Computed values

HSE06-D3(BJ)//r2SCAN+rVV10 run on amorphous Al2O3 with 7.2 OH per 100 Å² of surface, reaction C3H7O* + H2 → iPrOH + H* at a full inhibitor layer of isopropanol (bound by iPrOH + OH* → C3H7O* + H2O; 3.6 per nm²), 1.11 nm² cell (remark: r2SCAN+rVV10 missed its lab check on layers' densities and losses; one patch of a glass that a learned potential made; the slab has a lower form) finished: activation barrier relative to the adsorbed state = 1.58 eV, ETS − E(separated reactants) = 1.47 eV, ΔE_rxn (separated reactants → adsorbed products) = 1.37 eV, ΔE, separated reactants → separated products = 2.30 eV, product desorption energy = 0.93 eV
HSE06 + Boltzmann transport with a constant relaxation time run on covellite copper(II) sulfide (P63/mmc, no. 194), r2SCAN structure (remark: the same calculation in r2SCAN missed its lab check on Hall coefficients for a constant mean free path; so anisotropic that a polycrystal's value can lie far from the mean) finished: low-field ordinary Hall constant at 295 K for a field applied along the a direction (positive if hole-like) = 4.07 ×10⁻¹⁰ m³/C, low-field ordinary RH (295 K, H ∥ c) = 6.69 ×10⁻¹⁰ m³/C, low-field ordinary Hall constant at 295 K, averaged over field directions (positive if hole-like) = 4.94 ×10⁻¹⁰ m³/C
scalar-relativistic r2SCAN run on neutral Na atom interacting with a neutral Y atom in vacuum, lowest electronic state found, positive if the Y end is positive finished: dipole moment at a separation of 3 Å = -0.54 D
CCSD(T)//PBE0-D3(BJ) run on gas-phase reaction W(C2H4)(CO)5 → W(CO)5 + C2H4 finished: DH_298 (bond dissociation enthalpy) = 140.7 kJ mol⁻¹
r2SCAN with spin–orbit coupling + Boltzmann transport with a constant relaxation time run on CsCl-type CaPd (Pm-3m), r2SCAN structure (remark: the same calculation in r2SCAN missed its lab check on Hall coefficients for a constant mean free path) finished: low-field ordinary Hall constant at 295 K (positive if hole-like) = -4.01 ×10⁻¹⁰ m³/C
rev-vdW-DF2//r2SCAN+rVV10 run on Si(OEt)4 adsorbed on bare Si(100), with buckled dimers (p(2×2)), coverage 0.85 per nm², intact (remark: the same calculation in r2SCAN+rVV10 missed its lab check; at best metastable, as a reacted form is lower in r2SCAN+rVV10) finished: energy of adsorption, negative when adsorption is favorable = -1.48 eV
DFT-HSE06 run on cuprite (cuprous oxide), As_Cu (remark: a charge may not be stable) finished: lowest stable defect charge state = -2 e
DFT-r2SCAN run on WC (P-6m2), Cu on W's site finished: q_Bader(Cu) = 0.49 e, Cu magnetic moment = 0.0 μ_B, defect relaxation volume = -0.8 Å3, closest Cu-C contact = 2.28 Å, closest Cu-W contact = 2.79 Å